Calculated properties

Formula; System; Method; ΔE_mix vs. isostructural 2D SnPt2S2Se4 and 2D SnPt2S2Te4 [meV/atom]
SnPt2S2TeSe3; atomically thin sheet; LAK; 5.884